diamond-cubic germanium (Fd-3m), carbon-vacancy complex, at the measured lattice, charge -3, C3v symmetry by r2SCAN -> C–Ge separation averaged over 3 neighbours of the defect's carbon atom (64-site supercell, single-k-point sampling) 1.993 Å, net μ_spin 1 μB